{"formula": "O-vacancy defect near the HfO₂(100) (orthorhombic)/SiO₂ (amorphous) interface", "case": "4.6 Å from interface 2 in a-SiO₂, coordinated by 2 Si", "xc": "r2SCAN meta-GGA", "remark": "one site in one model; not converged with the cell's size; the same calculation in HSE06 missed its lab check", "Fermi energy, from the orthorhombic HfO₂ VBM, at which charge states +2 and 0 are equally stable [eV]": 1.38}